Computed values

Within DFT (PBEsol), a (100)-oriented surface of MnCo5Zn2 (I4/mmm, #139) (4.0 Å thick layer) is found to have an average DOS within approximately ±0.2 eV of the Fermi level of 1.021 states/eV per atom, a DOS spin polarization near E_F of -64.54 % and a largest atomic spin magnetic moment of 3.662 μ_B.
Within DFT (r2SCAN), S substituting for Sb (site 3 of 3) in Al8P2As3Sb3 (Cm) (1 in 6) is found to have a length of lattice vector a of 26.55 Å, a b-axis lattice constant of 4.084 Å, a c lattice constant of 7.094 Å, a mean dopant–neighbour distance over the 4 closest atoms of 2.479 Å and an atomic volume change ΔΩ/Ω_0 of -2.373 %.
The (110) surface of ScAgZn2 (Fm-3m) (4.5 Å film) was studied in r2SCAN+SOC (remark: doubtful: it includes the strain energy of another functional's geometry), where its surface energy equals 1.19 J m⁻².
The neutral Lu self-interstitial (Lu_i) in La2YLuO6 (R3, #146) (supercell of 30 atoms) was studied in r2SCAN+D3(BJ)-ATM (remark: doubtful: the cell, or its vacuum, may be too small for this result), where its computed largest eigenvalue gap in the neighborhood of the Fermi level equals 2.538 eV.
A (110)-oriented surface of Ag5Cu (P4/mmm, #123) (6.0 Å thick layer) was studied in DFT (r2SCAN), where its mean nearest-neighbour distance equals 2.735 Å, its separation of the film's two opposite outermost atomic planes equals 4.107 Å and its shortest interatomic distance d_min equals 2.585 Å.
Within HISS+SOC, the (110) surface of TiRhCuSn (F-43m) (4.4 Å film) is found to have a computed energy gap of 0.00 eV.
BeZn3TeS3 (R3m) was studied in DFT (r2SCAN), where its bulk modulus K equals 74 GPa.
Within DFT (PBEsol), a (110)-oriented surface of CrIrCo2 (Cmcm, #63) (8.8 Å thick layer) (remark: doubtful) is found to have a mean nearest-neighbour distance of 2.421 Å, a separation of the film's two opposite outermost atomic planes of 7.233 Å and a shortest interatomic distance d_min of 2.365 Å.
A (100)-oriented surface of LaSnSe (P4/nmm, #129) (4.2 Å thick layer) was studied in DFT (PBEsol), where its surface energy equals 0.67 J m⁻².
Substitutional Ti on the Nb site (Ti_Nb) in K2TaNbO6 (Cm, #8) (1 of 4 replaced) was studied in r2SCAN+D3(BJ) (remark: doubtful: the moment doesn't fit the electron count, so bands are partly filled on this k-mesh), where its computed largest eigenvalue gap in the neighborhood of the Fermi level equals 2.496 eV and its computed highest occupied to lowest unoccupied eigenvalue gap equals 0.000 eV. When undoped KTa0.5Nb0.5O3 (alloy) is measured, the band gap is 3.6 eV.
Within EV93, a neutral Si vacancy in MgZnSiO4 (Pmc21) (28-atom cell) is found to have a net spin magnetization integrated over the cell of 1.96 μ_B and a largest atomic spin magnetic moment of 0.521 μ_B.
Within DFT (r2SCAN), Sr3IrN3 (P63/m) is found to have an average DOS within approximately ±0.4 eV of the Fermi level of 0.586 states/eV per atom.
A (010)-oriented surface of Au3Cu2In (Cmmm, #65) (6.5 Å thick layer) was studied in DFT (r2SCAN), where its mean nearest-neighbour distance equals 2.654 Å, its separation of the film's two opposite outermost atomic planes equals 5.017 Å and its shortest interatomic distance d_min equals 2.583 Å.
Within DFT (r2SCAN), substitutional Zn on the Cu site (Zn_Cu) (next to 12 Co, 3 Cu and 1 Nb) in TiNbCo8Cu2 (Cm, #8) (1 of 6 replaced) (remark: doubtful) is found to have an average DOS within approximately ±0.4 eV of the Fermi level of 0.959 states/eV per atom, a DOS spin polarization near E_F of -43.86 %, a net spin magnetization integrated over the cell of 34.82 μ_B and a largest atomic spin magnetic moment of 1.928 μ_B.
Nb substituting for Fe in FeSn2 (I4/mcm) (25% Nb) was studied in DFT (PBEsol) (remark: not the ground state), where its average DOS within approximately ±0.4 eV of the Fermi level equals 0.670 states/eV per atom, its DOS spin polarization near E_F equals -23.37 %, its net spin magnetization integrated over the cell equals 3.836 μ_B and its largest atomic spin magnetic moment equals 1.955 μ_B.
Cu2GaAl3 (P-4m2, #115) was studied in hybrid DFT (HSE06), where its average DOS within approximately ±0.4 eV of the Fermi level equals 0.245 states/eV per atom.
A neutral vacant N site (Va_N) (site 3 of 3) in Ga6N3P2As (Pm, #6) (supercell of 24 atoms) was studied in N12, where its average DOS within approximately ±0.4 eV of the Fermi level equals 0.145 states/eV per atom.
Within DFT (PBEsol), substitutional Nb on the Mg site (Nb_Mg) in MgBi2O6 (P42/mnm, #136) (1 of 4 replaced) (remark: doubtful) is found to have a net spin magnetization integrated over the cell of 0.137 μ_B and a largest atomic spin magnetic moment of 0.035 μ_B.
Within hybrid DFT (HSE06), FeRh3Al2 (P4/mmm, #123) is found to have an average DOS within approximately ±0.2 eV of the Fermi level of 0.262 states/eV per atom, a DOS spin polarization near E_F of -36.27 % and a largest atomic spin magnetic moment of 3.711 μ_B.
A (111)-oriented surface of L12 zirconium trialuminide (Pm-3m, #221) (7.1 Å thick layer) was studied in DFT (PBEsol), where its mean nearest-neighbour distance equals 2.829 Å, its separation of the film's two opposite outermost atomic planes equals 5.077 Å and its shortest interatomic distance d_min equals 2.777 Å.
Within rVV10, VPt2S4Te2 (C2/m, #12) (remark: without LO-TO splitting) is found to have a top zone-centre optical mode of 313 1/cm.
SnGe9Si2 (Cm, #8) was studied in r2SCAN0, where its computed largest eigenvalue gap in the neighborhood of the Fermi level equals 1.138 eV and its computed highest occupied to lowest unoccupied eigenvalue gap equals 1.138 eV.
Within PET-OMat-S (machine-learned potential), Ru2NiCuAl4 (Pmmm, #47) is found to have a volume of 13.1 Å3/atom.
A (010)-oriented surface of CsK2CdF5 (Immm, #71) (9.6 Å thick layer) was studied in DFT (r2SCAN), where its conduction band minimum below the vacuum level equals 2.75 eV.